First-principles data

* restructured a-Si3N4 with NH2 and NH, one impact of a neutral 35 eV Ar atom, target at 0 K, bombarded at normal incidence, line of incidence 1.12 Å from N (4.2 Å below the surface) and 0.41 Å from Si (5.2 Å below), depth zero at the highest host atom, negative on the vacuum side: r2SCAN molecular dynamics (remark: one trajectory, not a mean; a learned potential made the glass) projectile nearest-neighbour distance after 1 fs 2.98 Å, projectile nearest-neighbour distance after 6 fs 2.57 Å, projectile nearest-neighbour distance after 11 fs 2.29 Å, projectile nearest-neighbour distance after 16 fs 2.22 Å, projectile nearest-neighbour distance after 21.1 fs 2.37 Å, projectile nearest-neighbour distance after 26.2 fs 2.31 Å
* (100)-oriented Si slab with a 2×1 reconstruction and every dimer atom singly terminated by H, one impact of a neutral 50 eV Ar atom, incident 55° off normal, on a line 1.74 Å from H 1.4 Å above the top and 0.54 Å from H 1.4 Å above the top, slab at 0 K, depth measured down from the highest host atom, negative above it: r2SCAN molecular dynamics (remark: one trajectory, not a mean) projectile nearest-neighbour distance after 26.1 fs 1.85 Å, projectile nearest-neighbour distance after 30.4 fs 1.75 Å, projectile nearest-neighbour distance after 38.3 fs 1.59 Å, projectile nearest-neighbour distance after 55.4 fs 2.37 Å, projectile nearest-neighbour distance after 87.4 fs 2.16 Å, projectile nearest-neighbour distance after 134.7 fs 2.56 Å